r2SCAN+rVV10 run on indium gallium sulfide (In4GaS6) in No. 9 finished: formation enthalpy = -0.64 eV per atom
r2SCAN meta-GGA run on BaIrAsF in P4/nmm finished: formation enthalpy = -2.04 eV per atom
r2SCAN meta-GGA run on intermetallic Y3Mg2Pt3 in No. 193 finished: formation enthalpy = -1.06 eV per atom
r2SCAN+rVV10 run on ordered BaTe0.5S0.5 in No. 166 finished: formation enthalpy = -2.25 eV per atom